Computed values

[MACE-MPA-0 (machine-learned potential)] CaLa2PbO6 in R-3: bulk modulus K = 84 GPa
[CAM-B3LYP] Mg3N3P in P6_3/mmc, under 4.5 GPa pressure: volume = 12 Å3/atom
[PET-MAD-S 1.6 (machine-learned potential)] CaCd in Fd-3m: E_f = -0.2 eV/atom
[WC] AuCCrSc2 in Cmmm, moments aligned in the same direction: density of states within about 0.4 eV of the Fermi energy = 0.675 states/eV per atom, spin polarisation near the Fermi level = -10.49 %, max. atomic spin moment ms = 1.520 μ_B
[r2SCAN meta-GGA] HgPbTe3Zn in I4mm, under 2 GPa pressure: density of states within about 0.2 eV of the Fermi energy = 0.446 states/eV per atom
[DFT (PBEsol)] Mg2NaAlSe4 in I-42m, on the lattice of Mg2AgAlSe4: bulk modulus K = 53 GPa
[HSEsol] LaNaO6Si2 in P4/mmm: calculated band gap Eg = 4.9 eV
[r2SCAN meta-GGA] Cl6Hf2Li in P-31m, under 2 GPa pressure: volume strain εV = -4.655 %
[HSE06+D3(BJ)] C6H20Cl2N2O10 in C2/c, under 1.5 GPa pressure: calculated Eg (direct) = 7.853 eV
[HISS] Al4MnPd2 in R-3m, with the lattice vectors of MnNi2Al4: magnetic moment = 0.5 μB/atom
[PET-OMat-S (machine-learned potential)] ordered Hf0.8Zr0.2Mn in P4/mmm (remark: without LO-TO splitting): maximum zone-center phonon frequency (no LO-TO splitting) = 195 cm⁻¹
[r2SCAN+rVV10] CrSe4Te2W2 in P3m1, +0.75% equibiaxial strain in (0001): εzz (z normal to the (0001) plane) = -0.265 %
[DFT (PBEsol)] In2O6SbSc in R3: orientationally averaged effective hole mass (harmonic average) = 3.002 mₑ
[HSE06 hybrid DFT] GaNiO6Sc2 in R3, with the lattice vectors of Sc2NiAlO6: max. atomic spin moment ms = 1.151 μ_B
[MACE-MPA-0+D3(BJ) (machine-learned potential)] wurtz-stannite CdCu2Se4Si: E_f = -0.4 eV/atom
[MACE-MPA-0 (machine-learned potential)] HfS7SeSn3 in R3m, -0.8% equibiaxial strain in (0001): E(ε) − E(0) = 0.879 meV/atom, mean in-plane stress σ∥ (positive = tensile) = -0.725 GPa